DFT results

Compound; System; Theory; Remark; Ionization energy from the bulk VBM at the surface with the higher vacuum level [eV]; Ionisation potential from the bulk valence band maximum at the lower-vacuum-level face [eV]
a free-standing (110) film of 8 cation layers cut from tetragonal (P42/nmc) Hf0.5Zr0.5O2; indexed on a 3.6 × 3.6 × 5.2 Å cell, Hf and Zr in alternate planes, with 2 × (O replaced by 2 F) on each face per 26 Å² cell; HSE06 on r2SCAN+rVV10 geometries; "this method missed its lab check; it may have no barrier to the lower form; only metastable; the k-mesh can miss a band edge"; 9.04; 8.96